Within r2SCAN+D4, BiGaO3 (space group Cm) is found to have a CBM effective mass of 0.38 m0. Within GGA-PBEsol, InIrO4 (space group I41md) is found to have a lowest zone-center optical phonon frequency (negative if imaginary) of 100.8 cm^-1. Ba4Li3AgP4 (space group Imm2) was studied in SCAN0 (remark: doubtful: it includes the strain energy of another functional's geometry), where its mixing energy relative to BaAgP and BaLiP in the P63/mmc structure equals -0.923 meV per atom. Al3Ti4 (space group P6/mmm) (shear strain of +3% between the [1-100] and [0001] directions) was studied in HISS, where its electronic density of states near the Fermi level (within about 0.2 eV) equals 0.360 states/eV per atom, its energy difference ΔE with respect to the unstrained lattice equals 5.001 meV per atom and its shear stress component equals 3.339 GPa. Within rVV10, Cu2BaGeS3Se (space group P1) is found to have a CBM effective mass of 0.46 m0. IrCoTa2Zr2Si4 (space group C222) was studied in BLYP (remark: doubtful: it includes the strain energy of another functional's geometry), where its heat of formation equals -0.31 eV/atom. ScAsS4 (space group P-1) was studied in HSE06+D3(BJ), where its calculated electronic band gap equals 2.07 eV. Within DFT-LDA, Nb2O5 (space group Ama2) (remark: doubtful: it includes the strain energy of another functional's geometry) is found to have a heat of formation of -2.83 eV/atom. In the lab, Nb2O5 (high-temperature form, P2/m) shows a formation enthalpy of -454 kcal/mol (298 K). Within r²SCAN, PbCdF6 (space group R-3) is found to have a crystal density of 5.767 g/cm^3, a nearest-neighbor distance averaged over all atoms of 2.095 Å, a unit-cell edge length a of 5.311 Å, a unit-cell edge length c of 15.33 Å and a ⟨dNN⟩ (Cd site, 6-fold coordination) of 2.222 Å. MoSi2-type Al2Os was studied in TM, where its calculated Eg^dir equals 1.347 eV. Within PET-OMat-S (machine-learned potential), ordered Na3GaAs1.5P0.5 (space group Cm) (remark: without LO-TO splitting) is found to have an ω_max(Γ) of 276 cm^-1. Within DFT-LDA, Zn2Ti6C (space group P-62m) is found to have a cell volume per atom of 13.9 Å³ per atom.